First-principles data

TaWGe (P-62m), (10-10) surface, 12.2 Å film by optB88-vdW (remark: doubtful: it includes the strain energy of another functional's geometry) → surface energy 2.42 J/m2
D03 Ta3W (Fm-3m), (110) surface, 6.9 Å film by HSE12 (remark: doubtful: it includes the strain energy of another functional's geometry) → surface energy 3.00 J/m2
AcLaTl<sub>2</sub>Te<sub>2</sub>Se<sub>2</sub> (P2/m) by PBEsol → hole mass (harmonic mean over directions) 0.250 m_e, shear modulus (Hill average) 18.05 GPa, Young's modulus (Hill average) 45.86 GPa, highest zone-centre vibration of the computed cell 136.8 cm⁻¹, energy of mixing from AcLaTl2Se4 and AcLaTl2Te4 in the P2/m structure 31.18 meV/atom, Poisson's ratio (Hill average) 0.271
CaVF<sub>4</sub> (I4<sub>1</sub>md), Cl<sub>F</sub> defect (next to 1 Ca and 2 V), 1 out of 16 by HSE06 → theoretical widest gap near the Fermi level 3.464 eV, theoretical gap between filled and empty levels 3.464 eV, net spin moment of the cell 12 μB, largest spin moment on one atom 2.473 μB
SrAg2Zn (R-3m), (11-20) surface, 6.8 Å film by PBEsol → density of states within about 0.2 eV of the Fermi level 0.469 states/eV per atom
ZrPt<sub>3</sub>S<sub>3</sub>Se<sub>5</sub> (Pm), Cl<sub>S</sub> defect (next to 2 Pt and 1 Zr), 1 out of 6 by SOGGA11 (remark: doubtful: it includes the strain energy of another functional's geometry) → substitution energy 0.29 eV
Zr<sub>3</sub>TiSb<sub>2</sub>As<sub>2</sub> (P3m1), Hf<sub>Zr</sub> defect (site 2 of 3), 1 out of 12 by PBEsol → density of states within about 0.4 eV of the Fermi level 0.358 states/eV per atom
Fr<sub>2</sub>CuF<sub>5</sub> (P4/mmm) by r2SCAN → lattice constant a 6.697 Å, lattice constant c 4.020 Å
zirconium dioxide(010) slab (C2/m), slab thickness = 11.8 Å by r2SCAN → surface energy 1.44 J/m2; vs expt.: ZrO2 (monoclinic, P21/c): mean surface energy 2.9 J/m² (surface enthalpy, hydrated surface, averaged over facets, calorimetry on nanoparticles)
Ba<sub>2</sub>YO<sub>3</sub>F (P4/nmm), Rb<sub>Ba</sub> defect (5-fold site), 1 out of 8 by PBEsol (remark: doubtful: the moment doesn't fit the electron count, so bands are partly filled on this k-mesh) → net spin moment of the cell 0.802 μB, largest spin moment on one atom 0.163 μB
LuNi<sub>4</sub>Cd (F-43m), neutral V<sub>Lu</sub> defect, periodic cell with 24 atoms by r2SCAN → density of states within about 0.4 eV of the Fermi level 1.023 states/eV per atom
Ta<sub>2</sub>WCo<sub>12</sub> (I4/m) by PET-OMat-S (machine-learned potential) → elastic constant C44 138.4 GPa, highest zone-centre vibration of the computed cell 252.3 cm⁻¹, energy of mixing from TaCo4 and WCo4 in the I4/m structure -0.820 meV/atom, Poisson's ratio (Hill average) 0.294, longitudinal speed of sound in a polycrystal 5.239 km/s, transverse speed of sound in a polycrystal 2.829 km/s
lead hafnate(110) slab (C2/m), slab thickness = 14.9 Å by HSE06 → mean distance to the nearest neighbour 2.083 Å, distance between the film's outermost nuclei 14.00 Å, shortest distance between two atoms 1.948 Å
KCdFBr<sub>2</sub> (P2<sub>1</sub>/m) by PBEsol (remark: doubtful) → hole mass (harmonic mean over directions) 0.939 m_e
Fe<sub>2</sub>Pd<sub>3</sub>Ni<sub>3</sub> (Pmmm), Zn<sub>Ni</sub> defect (site 2 of 3), 1 out of 12 by r2SCAN → lattice constant a 3.638 Å, lattice constant b 3.773 Å, lattice constant c 7.446 Å, mean distance from the doped site to its 12 nearest neighbours 2.621 Å, change in volume per atom 0.666 %
K<sub>5</sub>SrNa<sub>2</sub>Ag<sub>4</sub>As<sub>4</sub> (P1), middle one of the dopant pairs by vdW-DF-C09 → theoretical widest gap near the Fermi level 0.794 eV, theoretical gap between filled and empty levels 0.000 eV